Within HSE06, the Si_2Ge≡Ge• dangling bond with added Cl, near the SiO2/relaxed Si0.25Ge0.75(001) interface (0.9 Å from interface 1 on the Si0.25Ge0.75 side) (remark: one site in one model; shallow levels aren't counted; a lower structure may be missing) is found to have a stable charge across the gap of Si0.25Ge0.75 of 0.00 e.